| Formula | Space group | Case | Theory | Remark | Result |
|---|---|---|---|---|---|
| anosovite-type Ta₃N₅ | - | Niᵢ | DFT-r2SCAN | a lower state may be missing | m_loc(Ni), q = +2, PAW-sphere projection 1.46 μB; m_loc(Ni), q = +1, PAW-sphere projection 0.74 μB |
| ZrO₂ | Pca2₁, #29 | Niᵢ | DFT-r2SCAN | a lower state may be missing | m_loc(Ni), q = +3, PAW-sphere projection 0.76 μB; m_loc(Ni), q = +2, PAW-sphere projection 1.50 μB; m_loc(Ni), q = +1, PAW-sphere projection 0.86 μB |
| A-type La₂O₃ | - | Ni_La | DFT-r2SCAN | - | m_loc(Ni), q = 0, PAW-sphere projection 0.81 μB; m_loc(Ni), q = -1, PAW-sphere projection 1.65 μB; m_loc(Ni), q = -2, PAW-sphere projection 0.93 μB |
| sinoite (Si₂ON₂) | - | Niᵢ | DFT-r2SCAN | a lower state may be missing | m_loc(Ni), q = +1, PAW-sphere projection 0.94 μB; m_loc(Ni), q = -1, PAW-sphere projection 0.54 μB |